DFT results

At the HSE06 level, Bi_{Hf} in zircon-type HfSiO4 (charge 0, spin 1/2, about D2d symmetry, nucleus: O with 1 Si at 1.62 Å and 2 Hf at 2.09 to 2.29 Å, 4.57 Å from the atom with the most spin, mean of 4 alike) shows an isotropic ¹⁷O hyperfine coupling a of -5.85 MHz, an axial ¹⁷O hyperfine coupling b (A∥ = a + 2b) of -2.70 MHz, a net spin on the atom (in its Voronoi cell) of 0.015 electrons, a net s spin on the atom (in its PAW sphere) of 0.001 electrons and a net p spin on the atom (in its PAW sphere) of 0.013 electrons. At the PBEsol on HSE06 geometries level, the N_{O}–La_{Hf} complex in monoclinic HfO2 [P21/c] (charge -1, spin 1/2, on the O site with 4 Hf at a mean 2.20 Å, about C1 symmetry, nucleus: O with 3 Hf at 2.05 to 2.15 Å, 2.79 Å from the atom with the most spin) (remark: this charge is never the stable one) shows an isotropic ¹⁷O hyperfine coupling a of -6.72 MHz, an axial ¹⁷O hyperfine coupling b (A∥ = a + 2b) of -6.95 MHz, a quadrupole coupling eQVzz/h of ¹⁷O of -0.52 MHz and a net spin on the atom (in its Voronoi cell) of 0.044 electrons. According to DD-PBE0 on HSE06 geometries, the Si_{Al}–Cl_{O} complex in alpha-Al2O3 (charge +1, spin 1/2, about C1 symmetry, nucleus: O with 3 Al at 1.80 to 1.94 Å, 2.42 Å from the atom with the most spin) (remark: this charge is never the stable one) has an isotropic ¹⁷O hyperfine coupling a of -72.4 MHz, an axial ¹⁷O hyperfine coupling b (A∥ = a + 2b) of -11.1 MHz, a quadrupole coupling eQVzz/h of ¹⁷O of 2.44 MHz and a net spin on the atom (in its Voronoi cell) of 0.082 electrons. According to PBEsol on HSE06 geometries, the Na_{Mg}–B_{Mg} complex in MgO [Fm-3m] (charge -1, spin 1/2, about Cs symmetry, nucleus: O with 6 Mg at 2.05 to 2.12 Å, 4.2 Å from the atom with the most spin, mean of 2 alike) has an isotropic ¹⁷O hyperfine coupling a of -16.2 MHz, an axial ¹⁷O hyperfine coupling b (A∥ = a + 2b) of -0.29 MHz, a quadrupole coupling eQVzz/h of ¹⁷O of -0.28 MHz and a net spin on the atom (in its Voronoi cell) of 0.005 electrons. At the PBEsol on HSE06 geometries level, F on O's site next to Nb on Zr's site in monoclinic ZrO2 [P21/c] (charge 0, spin 1, on the O site with 3 Zr at a mean 2.09 Å, about C1 symmetry, nucleus: O with 3 Zr at 2.13 to 2.23 Å and 1 Nb at 2.20 Å, 2.2 Å from the atom with the most spin) shows an isotropic ¹⁷O hyperfine coupling a of 1.99 MHz, an axial ¹⁷O hyperfine coupling b (A∥ = a + 2b) of -1.86 MHz, a quadrupole coupling eQVzz/h of ¹⁷O of -0.76 MHz and a net spin on the atom (in its Voronoi cell) of 0.069 electrons. According to PBEsol on HSE06 geometries, Al_{Si} in zircon (ZrSiO4) (charge +1, spin 1, about C2 symmetry, nucleus: O with 1 Si at 1.63 Å and 2 Zr at 2.13 to 2.32 Å, 2.79 Å from the atom with the most spin, mean of 2 alike) (remark: a lower, rearranged state exists; not a gapped ground state in this method) has an isotropic ¹⁷O hyperfine coupling a of -1.72 MHz, an axial ¹⁷O hyperfine coupling b (A∥ = a + 2b) of -2.86 MHz, a quadrupole coupling eQVzz/h of ¹⁷O of 2.44 MHz and a net spin on the atom (in its Voronoi cell) of 0.046 electrons. At the HSE06 level, the Si_{Zn}–Ag_{Zn} complex in wurtzite ZnO (charge +2, spin 1/2, about C1 symmetry, nucleus: O with 3 Zn at 1.93 to 2.02 Å and 1 Ag at 2.09 Å, 2.09 Å from the atom with the most spin) shows an isotropic ¹⁷O hyperfine coupling a of -16.5 MHz, an axial ¹⁷O hyperfine coupling b (A∥ = a + 2b) of -20.2 MHz, a quadrupole coupling eQVzz/h of ¹⁷O of -1.47 MHz, a field-gradient asymmetry η of 0.27, a net spin on the atom (in its Voronoi cell) of 0.117 electrons and a net s spin on the atom (in its PAW sphere) of 0.003 electrons. According to PBEsol on HSE06 geometries, the Ta_{Hf}–Ga_{Hf} complex in ZrHfO4 [Pc] (polar orthorhombic phase, Hf and Zr in alternate (001) planes, charge +1, spin 1/2, about C1 symmetry, nucleus: O with 2 Hf at 2.03 to 2.23 Å and 1 Zr at 2.15 Å, 2.61 Å from the atom with the most spin) (remark: a lower, rearranged state exists) has an isotropic ¹⁷O hyperfine coupling a of -10.1 MHz, an axial ¹⁷O hyperfine coupling b (A∥ = a + 2b) of -18.9 MHz, a quadrupole coupling eQVzz/h of ¹⁷O of 1.77 MHz and a net spin on the atom (in its Voronoi cell) of 0.120 electrons. According to HSE06, the Ge_{Ga}–Fe_{Ga} complex in beta-Ga2O3 [C2/m] (charge 0, spin 2, on the Ga site with 4 O at a mean 1.84 Å and the Ga site with 6 O at a mean 2.00 Å, about C1 symmetry, nucleus: O with 2 Ga at 1.79 to 1.90 Å and 1 Fe at 2.06 Å, 2.06 Å from the atom with the most spin) has an isotropic ¹⁷O hyperfine coupling a of -11.5 MHz, an axial ¹⁷O hyperfine coupling b (A∥ = a + 2b) of -1.74 MHz, a quadrupole coupling eQVzz/h of ¹⁷O of -4.62 MHz, a field-gradient asymmetry η of 0.73, a net spin on the atom (in its Voronoi cell) of 0.046 electrons and a net s spin on the atom (in its PAW sphere) of 0.005 electrons. According to DD-PBE0 on HSE06 geometries, the N_{O}–N_{O} complex in C-type Y2O3 (charge +3, spin 1/2, about C1 symmetry, nucleus: O with 4 Y at 2.15 to 2.39 Å, 4.01 Å from the atom with the most spin) has an isotropic ¹⁷O hyperfine coupling a of -0.85 MHz, an axial ¹⁷O hyperfine coupling b (A∥ = a + 2b) of -1.47 MHz, a quadrupole coupling eQVzz/h of ¹⁷O of -1.37 MHz and a net spin on the atom (in its Voronoi cell) of 0.010 electrons. At the r2SCAN on HSE06 geometries level, Al on Si's site next to Hf on Si's site in α-quartz SiO2 [P3221] (charge 0, spin 1/2, about C1 symmetry, nucleus: O with 2 Si at 1.61 to 1.62 Å, 4.75 Å from the atom with the most spin) (remark: HSE06, which gave the structure, may spread the hole too far; in a test radical the isotropic part was over 25% off the all-electron value) shows an isotropic ¹⁷O hyperfine coupling a of -2.65 MHz and an axial ¹⁷O hyperfine coupling b (A∥ = a + 2b) of -6.76 MHz. According to HSE06, the Ga_{Sn}–Al_{Sn} complex in tetragonal rutile SnO2 (charge -1, spin 1/2, about Cs symmetry, nucleus: O with 1 Al at 2.09 Å, 1 Sn at 2.19 Å and 1 Ga at 2.23 Å, with the most spin) has an isotropic ¹⁷O hyperfine coupling a of -52.6 MHz, an axial ¹⁷O hyperfine coupling b (A∥ = a + 2b) of -133 MHz, a quadrupole coupling eQVzz/h of ¹⁷O of -13.8 MHz, a field-gradient asymmetry η of 0.18, a net spin on the atom (in its Voronoi cell) of 0.917 electrons and a net s spin on the atom (in its PAW sphere) of 0.013 electrons.